Simulation summary

harmonic transition-state theory on optB88-vdW//rev-vdW-DF2 gives cyclo[CH(O)CHCH2CH2CHCH]_ads → cyclo[CH(O)CHCH2CHCHCH]_ads + H_ads at the iridium (111) surface (remark: the same calculation in rev-vdW-DF2 missed its lab check on barriers) a log10 k_fwd (s⁻¹) at 200 °C of 10.2, a log10 k_fwd (s⁻¹) at 300 °C of 10.7, a log10 k_fwd (s⁻¹) at 400 °C of 11.1 and a log10 of the site-normalized backward rate constant in s⁻¹ at unit coverages, 300 °C of 4.1.